Calculated properties

1. O vacancy with 2 added H atoms near the amorphous HfO2/amorphous SiO2 interface, at a depth of 5.5 Å in amorphous HfO2 from interface 1: HISS (remark: one site in one model; shallow levels aren't counted; the passivant doesn't stay bonded at the defect) stable charge with the Fermi level at the VBM of amorphous HfO2 4 e, stable charge with the Fermi level at the CBM of amorphous HfO2 0.00 e